SrPdBi₂ (P4/nmm, No. 129) was studied in r²SCAN+rVV10, where its crystal density equals 9.00 g/cm³, its signed distance to the hull of all other phases (positive above) equals 32 meV per atom, its energy of cohesion equals 3.50 eV per atom and its total density of states (TDOS) at E_F equals 0.52 per eV per atom.

ZrOsSi (P6̄2m, No. 189) (NM calculation) was studied in r2SCAN, where its crystal density equals 10.76 g/cm³, its energy of cohesion equals 7.06 eV per atom and its total density of states (TDOS) at E_F equals 0.444 per eV per atom.

tetragonal WSi2 (I4/mmm) was studied in r²SCAN+rVV10, where its crystal density equals 9.95 g/cm³, its signed distance to the hull of all other phases (positive above) equals -109 meV per atom, its energy of cohesion equals 6.34 eV per atom and its total density of states (TDOS) at E_F equals 0.06 per eV per atom. In experiments on it, the density is 9870 kg/m³ (C11b).

Within r²SCAN+rVV10, CrAs (P6₃/mmc, No. 194) is found to have a crystal density of 6.38 g/cm³, an energy of cohesion of 3.81 eV per atom and a total density of states (TDOS) at E_F of 0.316 per eV per atom. Experimentally, CrAs (B31 (MnP type), Pnma) has a density of 6.81 g/cm³.

Within r2SCAN, LaRhHg2 (Cmcm) is found to have a crystal density of 11.72 g/cm³, a signed distance to the hull of all other phases (positive above) of -49 meV per atom, an energy of cohesion of 3.16 eV per atom and a total density of states (TDOS) at E_F of 0.48 per eV per atom.

Within r2SCAN, NdCo₂Ge₂ (I4/mmm, No. 139) is found to have a crystal density of 8.13 g/cm³, a signed distance to the hull of all other phases (positive above) of -36 meV per atom and a total density of states (TDOS) at E_F of 0.54 per eV per atom.

Fe5Co4Ge (C2/m) was studied in r2SCAN, where its crystal density equals 8.45 g/cm³, its signed distance to the hull of all other phases (positive above) equals 13 meV per atom, its energy of cohesion equals 4.79 eV per atom and its total density of states (TDOS) at E_F equals 0.30 per eV per atom.

Within r2SCAN, KZn₄P₃ (R3̄m, No. 166) is found to have a crystal density of 4.10 g/cm³, a signed distance to the hull of all other phases (positive above) of -8 meV per atom and an energy of cohesion of 2.52 eV per atom.